WC run on cubic RuPtNiAl (#216) (remark: doubtful: the average over energy may be far from the value at the Fermi level itself, and can even change the other way) finished: density of states within about 0.2 eV of the Fermi level = 1.433 states/eV per atom
LDA run on 1T-silicon ditelluride (#164), uniaxial strain ε = -1.2% along [1-100] finished: density of states within about 0.2 eV of the Fermi level = 0.456 states/eV per atom, mean Fermi velocity = 5.802 10⁵ m/s, energy relative to the unstrained cell = 0.747 meV/atom, uniaxial stress, positive in tension = -0.733 GPa
r2SCAN run on RuPb2 (P4/mmm) finished: density of states within about 0.2 eV of the Fermi level = 0.501 states/eV per atom, mean Fermi velocity = 4.591 10⁵ m/s, shear modulus (Hill average) = 14.53 GPa, Young's modulus (Hill average) = 40.45 GPa, elastic constant C11 = 132.9 GPa, elastic constant C12 = 55.99 GPa
PBEsol run on Ni2AuAl4 (R-3m) finished: density of states within about 0.2 eV of the Fermi level = 0.443 states/eV per atom
TM run on rhombohedral Nb2RuCo3 (#166) finished: density of states within about 0.2 eV of the Fermi level = 1.494 states/eV per atom
vdW-DF run on Tl4Se5Te (I4/m) finished: density of states within about 0.2 eV of the Fermi level = 0.529 states/eV per atom
WC run on cubic CoPt3 (#221), uniaxial strain ε = -0.5% along [001] finished: density of states within about 0.2 eV of the Fermi level = 1.375 states/eV per atom, mean Fermi velocity = 3.341 10⁵ m/s, spin polarisation near the Fermi level = -39.62 %, largest spin moment on one atom = 1.871 μB, magnetocrystalline anisotropy (positive for an easy axis) = -0.027 meV/atom, magnetocrystalline anisotropy per volume (positive for an easy axis) = -0.306 MJ/m³; vs measured: CoPt3 (phase not stated): magnetic anisotropy constant = 0.38 MJ/m³ (uniaxial perpendicular Ku, polycrystalline MBE film grown on silica at 300 C); unstrained CoPt3 (L1_2 ordered, Pm-3m): ordered moment = 1.64 μB (for Co, bulk, chemically ordered, polarized neutron scattering)
vdW-DF3-opt2 run on In4NAs3 (Pmm2) finished: density of states within about 0.2 eV of the Fermi level = 0.050 states/eV per atom
r2SCAN run on monoclinic Sr4CuAg3Zn2 (#8), (001) biaxial strain, ε_∥ = +2%, ε_⊥ = 0 finished: density of states within about 0.2 eV of the Fermi level = 0.482 states/eV per atom, energy relative to the unstrained cell = 5.437 meV/atom, mean in-plane stress, positive in tension = 1.513 GPa
rev-vdW-DF2 run on HfSe3 (Cmcm), at 1 GPa finished: density of states within about 0.2 eV of the Fermi level = 0.202 states/eV per atom
r²SCAN+D3(BJ) run on SiSe2 (P63/mmc) (remark: doubtful: it relaxed to a cell whose proportions differ from the given one's by over 8%) finished: density of states within about 0.2 eV of the Fermi level = 0.280 states/eV per atom, energy relative to the I-42d structure = 534.8 meV/atom
SCAN run on rhombohedral CuIn2Bi (#160) finished: density of states within about 0.2 eV of the Fermi level = 0.423 states/eV per atom, mean Fermi velocity = 9.278 10⁵ m/s
PBEsol run on rhombohedral Fe2RuB3 (#155) finished: density of states within about 0.2 eV of the Fermi level = 0.380 states/eV per atom, shear modulus (Hill average) = 179.2 GPa, Young's modulus (Hill average) = 452.0 GPa, elastic constant C11 = 499.0 GPa, elastic constant C12 = 194.3 GPa, elastic constant C13 = 199.1 GPa
MS-PBEl run on Nb3W5 (Im-3m), -3.6% biaxial strain in the (001) plane, other dimensions held finished: density of states within about 0.2 eV of the Fermi level = 0.431 states/eV per atom
MS-B86bl run on CeRu2CP (Cmcm), +2.25% biaxial strain in the (001) plane (remark: doubtful: the average over energy may be far from the value at the Fermi level itself, and can even change the other way) finished: density of states within about 0.2 eV of the Fermi level = 1.091 states/eV per atom
sX-LDA run on orthorhombic SnSi5C2 (#25), +5.4% shear deformation between [010] and [100] finished: density of states within about 0.2 eV of the Fermi level = 0.247 states/eV per atom